Calculated properties

Formula  System  Theory  Remark  Quadrupole coupling C_Q of ⁷¹Ga [MHz]  Field-gradient asymmetry η
a-InGaZnO<sub>4</sub> (low density, 5.24 g/cc)  Ga atom (bonded to 4 O at 1.80 to 1.91 Å), defect-free, melt-quenched sample 5  r²SCAN  such values missed their lab check; a learned potential made the glass  18.2  0.69